compound  space group  case  functional  VBM depth below vacuum [eV]
Pb$_{3}$SnO$_{6}$  No. 148  (11-20) surface plane, film thickness 11.9 Å  HSEsol  5.83
Ag$_{3}$Te  No. 194  (10-10) surface plane, film thickness 10.7 Å  HSE06  4.72
germanium oxide (GeO$_{2}$)  No. 33  (010) surface plane, film thickness 10.8 Å  HSEsol  9.19
Hg$_{4}$ZnSe$_{2}$Te$_{3}$  No. 160  (11-20) surface plane, film thickness 4.4 Å  HSE06  5.68
CaOCl  -  free-standing 2D crystal  r²SCAN  7.69
Ba$_{2}$ZnBi$_{2}$  No. 36  (100) surface plane, film thickness 9.7 Å  PBEsol  3.50
SrCaAg2As2  P-3m1  (11-20) surface, 6.7 Å film  r2SCAN+rVV10  4.12
SrHN  No. 62  (010) surface plane, film thickness 3.9 Å  HSE06  3.61
CaYCuTe3  P21/m  (010) surface, 8.4 Å film  HSE12s  5.39
ordered MoSe$_{1.6}$Te$_{0.4}$  -  free-standing 2D crystal  r2SCAN+rVV10  5.44
hexagonal tripotassium bismuthide  No. 194  (0001) surface plane, film thickness 5.4 Å  PBEsol  2.37
In2SnTeO8  Cmmm  (010) surface, 3.5 Å film  LDA  6.83
CaPb$_{2}$O$_{2}$Cl$_{2}$  -  free-standing 2D crystal  HSEsol  6.90
Ag3PTe4  Pmn21  (100) surface, 8.6 Å film  r²SCAN  4.68
Ca$_{2}$GaGeAs  No. 11  (010) surface plane, film thickness 4.1 Å  HSE06  3.04
Cd$_{3}$ZnS$_{2}$Te$_{2}$  No. 156  (11-20) surface plane, film thickness 4.3 Å  r²SCAN  6.08